* gas-phase reaction CoCp(CO)2 + SiCl(OSiH3)3 → CoCl(CO)2 + Si(OSiH3)3(cyclo[CHCHCHCHCH]), second reactant: a molecular model of a chloride; surface modeled: silica: r2SCAN-D4//ωB97X-D3(BJ) (remark: not checked against measurements) enthalpy of reaction at 298 K 158.5 kJ mol⁻¹
* Σ3 (110)/(114) ATGB with a [1-10] tilt axis in bcc-Fe: r2SCAN (remark: not checked against measurements; r2SCAN probably overstates its magnetism; a lower structure may exist) ideal work of separation referenced to relaxed pristine surfaces 3.96 J m⁻²
* pristine surface of amorphous InGaZnO4, C atom (bonded to 3 H and C; 0.2 Å above the adsorbate-free surface's top heavy atom; one of 2 alike) of intact adsorbed InEt3, areal coverage of 0.86 per square nanometer: r2SCAN on r2SCAN+rVV10 geometries (remark: one small patch, and a learned potential made the glass; at best metastable, as a reacted form is lower) ground-state Bader charge of C 0.04 e, net Bader charge of the core-ionized carbon atom, core-hole charge included -1.12 e, Bader electrons gained by the adsorbate upon core-hole creation (overestimates the charge transfer) 0.10
* isolated slab with 6 metal-atom layers built from bulk non-polar Pbcn HfO2 in the (100) orientation, Miller indices referred to a 4.9 × 5.7 × 5.2 Å cell, under -1.5% biaxial strain, clean surfaces: one-shot HSE06 on r2SCAN+rVV10 orbitals and geometries (remark: not checked against measurements) surface energy σ (mean of both faces, relative to the equally strained crystal) 2.09 J m⁻², ΔE vs. unstrained bulk m-phase (P21/c) 705.7 meV per cation, energy of the bulk counterpart under the same strain above the strain-free bulk P21/c phase 79.8 meV per cation
* gas-phase reaction MoOF4 + Si(OCH3)(OSiH3)3 → MoO(OSi(OSiH3)3)F3 + CH3F, second reactant: a molecular model of a methoxy group; surface modeled: silica: PBE0-D3(BJ)//ωB97X-D3(BJ) (remark: not checked against measurements; the new group bends back onto the metal, which a surface may not allow) enthalpy of reaction at 298 K -12.6 kJ mol⁻¹
* amorphous SiO2 with 4.1 OH per nm², reaction O-H* + HfCl4 → O-HfCl3* + HCl at a full inhibitor layer of (dimethylamino)trimethylsilane (bound by SiMe3(NMe2) + H* → SiC3H9* + C2H7N; 2.8 per nm²), less one molecule per cell,, 1.45 nm² cell, gas at 10 Pa: transition-state theory on r2SCAN+rVV10 (remark: not checked against measurements; one patch of a glass that a learned potential made; the slab has a lower form; with estimated vibrations) Arrhenius activation energy Ea with the adsorbed state as initial state, T = 250 °C 0.68 eV, log10(A / s⁻¹) for the reaction from the adsorbed state at 250 °C 13.1, log10(k/s⁻¹) from the adsorbed state at 250 °C 6.6, log10(k_rev/s⁻¹) at 250 °C 10.8, Ea for desorption of the gaseous product (Arrhenius, 250 °C) 0.41 eV, log10 of the prefactor of desorption of the gaseous product in s⁻¹ at 250 °C 15.6
* trisilylamine adsorbed on AlN(0001), with NH2 on three in four of the top Al atoms and NH3 on the rest, molecular adsorption, coverage 1.00 nm⁻²: r2SCAN+rVV10 (remark: the slab has an unscreened polarization field) minimum nonbonded Si(ads)···H(surf) distance 3.05 Å
* gas-phase dissociation TiMeF → TiMe + F: B2GP-PLYP-D3(BJ)//ωB97X-D3(BJ) (remark: not checked against measurements) energy required to break the bond at T = 0 K 6.42 eV
* amorphous In-Ga-Zn oxide (In:Ga:Zn = 1:1:2), O atom (bonded to 2 Ga and 1 Zn; 3.11 Å from the defect) at an O vacancy (charge 0; the missing O was bonded to 2 Ga and 1 Zn; nearest metals Ga at 1.5 Å, Ga at 1.8 Å, Ga at 3.2 Å, Zn at 3.3 Å and Zn at 3.4 Å): LAK on r2SCAN geometries (remark: such values missed their lab check; a learned potential made the glass; includes a lasting rearrangement of the glass) ¹⁷O quadrupolar coupling constant C_Q 4.12 MHz
* gas-phase dissociative electron attachment e⁻ + SeH(tBu) → SeH⁻ + tBu: B2GP-PLYP-D3(BJ)//ωB97X-D3(BJ) (remark: not checked against measurements) thermochemical threshold at 0 K 0.43 eV
* first intermediate in the aqueous cleavage of the In-O bond of [In(OH)3-OSi(OH)3]⁻ (a cluster model of a silicate of In) by H3PO4, 3 further explicit waters, etchant at 1 mol/L, a path on which the metal first binds the new group; at this point: with the bond whole and a new group other than water on the metal: ωB97M-V/SMD//B3LYP-D4 In(central)–O(leaving) Wiberg index 0.44, intrinsic atomic orbital (IAO) charge on the In center 1.56 e, IAO charge q(O) of the leaving atom -1.05 e
* gas-phase reaction NiCl2(SMe2) → NiCl2 + Me2S: PBE0-D3(BJ) (remark: this method missed its lab check) ΔH_diss(298 K) of the bond 111.0 kJ mol⁻¹, ΔS(298 K, 1 bar) for the reaction 132 J/(mol K)
* CoSi(100) slab, Co/Si-terminated, with adsorbed atomic I: detailed balance with unit sticking on optB88-vdW//rev-vdW-DF2 (remark: the same calculation in rev-vdW-DF2 missed its lab check on binding energies) log10 k_des (s⁻¹) at 200 °C -14.3, log10 k_des (s⁻¹) at 300 °C -9.4, log10 k_des (s⁻¹) at 400 °C -6.0
* the gas-phase reaction PCl2(NiPr2) → PCl2 + NiPr2: a collision-limit estimate on ωB97M(2)//PBE0-D3(BJ) (remark: not checked against measurements) common logarithm of an upper bound on the high-pressure-limit rate constant in s⁻¹ at 200 °C -13.8, common logarithm of an upper bound on the high-pressure-limit rate constant in s⁻¹ at 300 °C -7.8, common logarithm of an upper bound on the high-pressure-limit rate constant in s⁻¹ at 400 °C -3.7
* gas-phase dissociation CF2=CFCH=CH2 → CH2CHCFCF + F, parent molecule: 1,1,2-trifluoro-1,3-butadiene: ωB97M-V//ωB97X-D3(BJ) (remark: not checked against measurements) energy required to break the bond at T = 0 K 5.56 eV
* clean TiN(100) surface, tricarbonyl(1,3-cyclohexadiene)ruthenium adsorbed on a full inhibitor layer of butanal (bound by butanal → C4H7O* + ½ H2; 5.6 per nm²), less one molecule per cell,, 1.78 nm² slab cell, gas phase at 10 Pa: transition-state theory on rev-vdW-DF2//r2SCAN+rVV10 (remark: not checked against measurements; its electronic state is in doubt; with estimated vibrations) log10(θ) at adsorption-desorption equilibrium for the intact molecule, 250 °C, reactions ignored -10.6